DFT results

crystal; space group; case; theory; mean outward displacement of first-shell atoms from the defect site [angstrom]; maximum host-atom displacement [angstrom]
orthorhombic intermetallic La4Ir3Cu; Pmm2; neutral La on the Ir site (site 1 of 3), 32-atom cell; r2SCAN; 0.197; 0.372
trigonal Pt5S5Se4Te; P3m1; neutral Pt on the Se site (site 3 of 4), 45-atom cell; r2SCAN+D3(BJ); -0.143; 0.257
orthorhombic intermetallic RhCo2Ni3Al6; Amm2; neutral Rh on the Co site (site 1 of 2), 24-atom cell; r2SCAN; 0.046; 0.047
hexagonal titanium tin bismuth nitride Ti4SnBiN2; P-6m2; neutral vacant Bi site, 32-atom cell; r2SCAN; 0.002; 0.022
CoNi4Cu3; P2/m; neutral Ni vacancy (next to 4 Co, 2 Cu and 6 Ni), 32-atom cell; r2SCAN; -0.027; 0.059
Zr3TaC2N2; R-3m; neutral N vacancy, 32-atom cell; r2SCAN; 0.042; 0.046
rhombohedral Po2Bi2Se; R-3m; neutral Po on the Se site, 35-atom cell; r2SCAN+D3(BJ); 0.126; 0.129
triclinic magnesium lead selenide MgPb7Se8; P-1; neutral vacant Se site (site 2 of 4), 32-atom cell; r2SCAN; -0.120; 0.356
Zr3Nb2CN4; Cm; neutral N vacancy (site 1 of 4), 30-atom cell; r2SCAN; 0.032; 0.063
tetragonal iridium copper oxide IrCuO4; I4_1md; neutral vacant O site (next to 1 Cu and 2 Ir), 24-atom cell; r2SCAN; 0.076; 0.191
orthorhombic intermetallic CrPd3; Fmmm; neutral vacant Pd site (site 1 of 3), 32-atom cell; r2SCAN; -0.048; 0.062
cubic intermetallic Ta15Ru; Pm-3m; neutral vacant Ta site (site 2 of 4), 32-atom cell; r2SCAN; -0.114; 0.114